1. Pb4F7I (space group Cmcm), neutral fluorine vacancy (11-fold site), 24-atom supercell, referenced to the pure elements: optB88-vdW defect formation energy 5.35 eV
2. beta-cristobalite silica (space group I-42d), bismuth on the silicon site, dopant: Bi, 12.5%: HSE cell length a 5.054 Å, c-axis length 7.645 Å, avg. dopant–NN distance (4 neighbors) 2.065 Å, volume change per atom 5.897 %
3. (11-20) CaZn2Bi2 surface (space group P-3m1), 9.1 Å thin film: GGA-PBEsol computed bandgap 0.52 eV
4. ScFe5Ga7 (space group Imm2), neutral hydrogen interstitial defect, 26-atom supercell: vdW-DF-C09 DOS within ~0.4 eV of EF 0.620 states/eV per atom, degree of spin polarisation around EF -22.90 %, net magnetic moment of the simulation cell (spin only) 17.91 μB, largest single-site spin moment (m_max) 2.211 μB
5. (101) La2Sb surface (space group P4/nmm), 4.1 Å thin film: r²SCAN DOS within ~0.2 eV of EF 1.067 states/eV per atom
6. SnSb2Te4 (space group R-3m), aluminum on the tin site, 1-in-4 replacement: PET-OMat-S (machine-learned potential) (remark: doubtful: it includes the strain energy of another functional's geometry) ΔE_sub 0.24 eV
7. Al3PAs2 (space group Pm), antimony on the phosphorus site (site 1 of 2), 1-in-8 replacement: r²SCAN cell length a 6.904 Å, unit-cell edge length b 3.987 Å, c-axis length 9.767 Å, avg. dopant–NN distance (4 neighbors) 2.601 Å, volume change per atom 1.532 %
8. (001) Ag4Cu3 surface (space group I4/mmm), 12.6 Å thin film: PET-MAD-S 1.6 (machine-learned potential) surface energy σ 1.04 J/m2
9. silver arsenate (Ag3AsO4) (space group R3c), sulfur on the oxygen site (1-fold site), 1-in-16 replacement: r²SCAN ΔE_sub 1.08 eV
10. CaVGe3 (space group P63/mmc): r2SCAN+D3(BJ)-ATM formation energy -0.43 eV atom⁻¹
11. Sn2PtS6 (space group C2/m), chlorine on the sulfur site (next to 1 Pt and 2 Sn), 1-in-18 replacement: LDA computed widest gap in the density of states around EF 0.880 eV, computed ε(lowest unoccupied) − ε(highest occupied) 0.000 eV
12. Ta4PtNi (space group P4/mcc): r²SCAN formation energy -0.34 eV atom⁻¹
13. BaIr2In5 (space group Immm): r²SCAN cell length a 4.426 Å, unit-cell edge length b 7.831 Å, c-axis length 11.26 Å, ρ_calc 9.329 g/cc, average nearest-neighbour interatomic distance 2.770 Å, separation of the closest pair of atoms 2.576 Å
14. Ti3MoAl2 (space group P-3m1), (11-20) surface, 8.9 Å film: r2SCAN+rVV10 surface energy σ 2.51 J/m2
15. Ca3ZnAl3Sn2 (space group P31m), neutral aluminum vacancy, 27-atom supercell: GGA-PBEsol DOS within ~0.4 eV of EF 0.327 states/eV per atom
16. La3AgN (space group Cmcm), neutral lanthanum vacancy (14-fold site), 30-atom supercell, referenced to the pure elements: r²SCAN (remark: doubtful: it includes the strain energy of another functional's geometry) defect formation energy 1.78 eV
17. BaCa3Ir (space group R-3m), potassium on the barium site, 1-in-7 replacement: r2SCAN+SOC DOS within ~0.4 eV of EF 0.700 states/eV per atom
18. Cd5ZnSe3Te3 (space group P3m1), phosphorus on the tellurium site (site 2 of 3), 1-in-9 replacement: r2SCAN+D4 computed widest gap in the density of states around EF 0.782 eV, computed ε(lowest unoccupied) − ε(highest occupied) 0.000 eV
19. ordered Zn0.5Cd0.5GeAs2 (space group P1): r2SCAN+rVV10 (remark: doubtful: it includes the strain energy of another functional's geometry) formation energy -0.16 eV atom⁻¹
20. TaNb2Mo13 (space group P4/mmm): OFR2 computed bandgap 0.00 eV
21. RhGaSe3, neutral gallium vacancy in a sheet, 20-atom supercell: GGA-PBEsol net magnetic moment of the simulation cell (spin only) 0.996 μB, largest single-site spin moment (m_max) 0.192 μB
22. Y5AgCu2 (space group I4/mcm), neutral Cu interstitial, 32-atom cell, from the pure elements: r²SCAN defect formation energy 0.36 eV
23. Pb4SnSeTe4 (space group R-3m), germanium on the tin site, 1-in-4 replacement: HSE computed widest gap in the density of states around EF 0.789 eV, computed ε(lowest unoccupied) − ε(highest occupied) 0.789 eV
24. Hf2MnB2 (space group P4/mbm), (101) surface, 5.8 Å film: HSE (remark: doubtful) work function Φ 3.57 eV
25. Pt2NiAg (space group P4/mmm): EAM (force field) (remark: without LO-TO splitting) highest optical phonon frequency at Γ 243 cm^-1
26. Ni9Ga2As (space group P4/mmm): GGA-PBEsol cell length a 3.525 Å, c-axis length 10.62 Å
27. (110) chalcopyrite ZnSiSb2 surface, 8.5 Å thin film: HSE valence band maximum below the vacuum level 4.98 eV
28. FePt3Ni2 (space group Cmmm), neutral antisite nickel on the iron sublattice, 36-atom supercell: HSE12s (remark: doubtful: the cells may be in different spin or electronic states, so their differences needn't come from the stated change) DOS within ~0.4 eV of EF 0.255 states/eV per atom, degree of spin polarisation around EF -24.53 %, net magnetic moment of the simulation cell (spin only) 42.92 μB, largest single-site spin moment (m_max) 3.861 μB
29. Mg2Au (space group Pnma), neutral Mg interstitial, 24-atom cell: r2SCAN+D4 DOS within ~0.4 eV of EF 0.290 states/eV per atom
30. Te3As4 (space group R-3m), neutral Te vacancy (6-fold site), 49-atom cell: HSE06+D3(BJ) DOS within ~0.4 eV of EF 0.323 states/eV per atom
31. PuI3 (space group Cmcm): BEEF-vdW (remark: doubtful) DOS within ~0.4 eV of EF 1.434 states/eV per atom, degree of spin polarisation around EF 99.01 %
32. (001) Ta10W surface (space group C2/m), 6.2 Å thin film: HSE03 (remark: doubtful: it includes the strain energy of another functional's geometry) surface energy σ 3.06 J/m2